crystal & system & theory & remark & mean energy of the second-lowest majority-spin Ce f level in the conduction band (above the valence band edge) [eV] & bottom of the second-lowest majority-spin Ce f level in the conduction band (above the valence band edge) [eV] & top of the second-lowest majority-spin Ce f level in the conduction band (above the valence band edge) [eV] & filling of the second-lowest majority-spin Ce f level in the conduction band [%] & share on Ce of the second-lowest majority-spin Ce f level in the conduction band [%] \\
\hline
In2O3 (Ia-3) doped with cerium to 9.5×10²⁰ cm⁻³ (3.12% of the indium sites) & periodic array of neutral dopants, site beside 6 O, at the undoped r2SCAN lattice, site symmetry 2, no spin-orbit coupling & TASK on r2SCAN geometries & not checked against measurements; another form is close in energy, and other methods may prefer it; dopant states pin the Fermi level, so the carrier count is an estimate & 4.33 & 4.17 & 4.58 & 0.0 & 93 \\